Computed values

the reaction OCHCH2CO* + O* → OCCH2CO* + OH* on Ir(100) by harmonic transition-state theory on optB88-vdW//rev-vdW-DF2 (remark: the same calculation in rev-vdW-DF2 missed its lab check on barriers) -> log10 of the forward rate coefficient in s⁻¹ per surface site at 200 °C, for unit coverages of the reactants 6.4, log10 of the forward rate coefficient in s⁻¹ per surface site at 300 °C, for unit coverages of the reactants 7.4, log10 of the forward rate coefficient in s⁻¹ per surface site at 400 °C, for unit coverages of the reactants 8.2, lg(k_rev/s⁻¹) at 300 °C, site-normalised, unit coverages 2.7
NH3* + I* → NH2* + HI* on Mo(321) (6.3 I/nm² precoverage), 1.11 nm² cell by harmonic transition-state theory on rev-vdW-DF2 (remark: this method missed its lab check on clean surfaces' barriers) -> log10 of the forward rate coefficient in s⁻¹ per surface site at 200 °C, for unit coverages of the reactants -6.7, log10 of the forward rate coefficient in s⁻¹ per surface site at 300 °C, for unit coverages of the reactants -3.4, log10 of the forward rate coefficient in s⁻¹ per surface site at 400 °C, for unit coverages of the reactants -1.1
reaction Ru(cymene)* + O* → Ru* + cyclo[C(CH(CH3)2)CHCHC(CH3)(O)CHCH]* on Ru(10-15), cymene: p-cymene by harmonic transition-state theory on rev-vdW-DF2 (remark: this method missed its lab check on barriers; an adsorbate's ring lies on the surface, and has nearly left its metal; only an estimate, as no saddle converged) -> log10 of the forward rate coefficient in s⁻¹ per surface site at 200 °C, for unit coverages of the reactants -19.2, log10 of the forward rate coefficient in s⁻¹ per surface site at 300 °C, for unit coverages of the reactants -13.7, log10 of the forward rate coefficient in s⁻¹ per surface site at 400 °C, for unit coverages of the reactants -9.8
AlH(CH3)2* → Al(CH3)2* + H* on the Al-terminated NiAl(100) surface by harmonic transition-state theory on rev-vdW-DF2 (remark: this method missed its lab check on barriers) -> log10 k_fwd (s⁻¹) at 200 °C 9.4, log10 k_fwd (s⁻¹) at 300 °C 10.1, log10 k_fwd (s⁻¹) at 400 °C 10.6, lg(k_rev/s⁻¹) at 300 °C, site-normalised, unit coverages 8.7, log10 of the reactive uptake coefficient per gas-surface collision at T = 300 °C 0.0